tetragonal TaRuRhGa (I-4m2, tetragonal), (100) facet, thickness t = 6.2 Å by HISS (remark: doubtful: it includes the strain energy of another functional's geometry) -> surface energy σ 2.9 J m-2
Cd2Zn2S3Te (Pm), neutral Cd vacancy (next to 4 S), 32-atom cell by DFT-r2SCAN -> avg. 1NN radial relaxation around the defect (+ outward, − inward) -0.066 Å, maximum host-atom displacement 0.167 Å
monoclinic PdPtIn2F12 (C2/m, monoclinic) by PBEsol+DMFT -> calculated band-gap energy 1.6 eV
Ti2Mo8Ge3Si3 (P1) by r²SCAN+SOC -> near-Fermi-level density of states (DOS, window half-width ≈ 0.4 eV) 0.552 states/eV per atom
NiSi, (001)-oriented film, roughly 11 angstroms thick by optB88-vdW -> workfunction 4.8 eV
BaSc2As2 (I4/mmm), (100) surface, 6.6 Å film by vdW-DF3-opt1 -> workfunction 3.6 eV
gray As (R-3m, rhombohedral), 2D sheet, number of layers: 4 by HSE06+D3(BJ) -> workfunction 4.3 eV; vs measured: As (R-3m): work function 3.7 eV
trigonal Nd2CN2O2 (P-3m1, trigonal) by DFT-HSE06 -> max. atomic spin moment m_s 2.824 μB
Mg7Au (Fm-3m) by DFT (LDA) (remark: doubtful) -> near-Fermi-level density of states (DOS, window half-width ≈ 0.4 eV) 0.479 states/eV per atom
cubic Ni4AuIn (F-43m, cubic), neutral vacancy on the In sublattice, 24-site supercell by DFT-HSE06 (remark: not the ground state; doubtful) -> near-Fermi-level density of states (DOS, window half-width ≈ 0.4 eV) 0.646 states/eV per atom
orthorhombic ordered Mg0.5Zn0.5Se (Pmc2_1, orthorhombic), (010) facet, thickness t = 7.1 Å by WC (remark: doubtful: it includes the strain energy of another functional's geometry) -> surface energy σ 0.5 J m-2
orthorhombic PdCrO4 (Cmmm, orthorhombic) by PET-OMat-S (machine-learned potential) (remark: without LO-TO splitting) -> ω_max(Γ) 669 cm^-1
hexagonal Sc5Si3 (P6_3/mcm, hexagonal), Y at the Sc position (15-fold site), 1 of 30 replaced by r²SCAN+SOC (remark: doubtful: it includes the strain energy of another functional's geometry) -> energy of substitution 0.2 eV
tetragonal Fe8Co2Pd4CuNi (I4/mmm, tetragonal) by MACE-MPA-0 (machine-learned potential) -> E_form 0.0 eV atom⁻¹
triclinic Cu2In2TeSeS2 (P1, triclinic) by DFT-HSE06 -> E_form -0.5 eV atom⁻¹
tetragonal WMoGeSi3 (P4/mmm, tetragonal), neutral vacancy on the Ge sublattice, 48-site supercell by HISS -> near-Fermi-level density of states (DOS, window half-width ≈ 0.4 eV) 0.210 states/eV per atom
trigonal Al4SeS3Cl4 (P3m1, trigonal) by PBEsol+D3 -> electron effective mass 0.35 m0
orthorhombic Te (P2_12_12_1, orthorhombic), (010) facet, thickness t = 4.2 Å by DFT-r2SCAN -> ionization potential 5.1 eV; vs measured: Te (P3121): ionisation energy 4.9 eV (photoemission threshold)
Mg2SiO4 (Fd-3m) by DFT-HSE06 -> hole effective mass m_h* harmonically averaged over directions 2.664 m0
trigonal Mg3Au (P31m, trigonal), Ni at the Au position, 1 of 18 replaced by DFT-PBEsol -> near-Fermi-level density of states (DOS, window half-width ≈ 0.4 eV) 0.301 states/eV per atom
Rb2CdF4 (I4/mmm) by DFT-HSE06 -> calculated direct band gap 6.922 eV
UAu2Sn (R-3m) by DFT-PBEsol -> near-Fermi-level density of states (DOS, window half-width ≈ 0.4 eV) 1.698 states/eV per atom, max. atomic spin moment m_s 2.108 μB
Ag2GeSeTe2 (Cmc21) by mBJ -> calculated band-gap energy 0.5 eV
hexagonal BaAgBi (P-6m2, hexagonal), neutral vacancy on the Bi sublattice, 24-site supercell, all Δμ = 0 relative to the elemental phases by DFT-PBEsol -> defect formation energy 2.6 eV